Simulation summary

According to PET-MAD-S 1.6 (machine-learned potential), PbHg2MgTe3S in P1 (remark: doubtful: the cell and its end members may not have kept one structure) has an energy of mixing from PbHg2MgTe4 and PbHg2MgS4 in the I-4 structure of -3.801 meV/atom.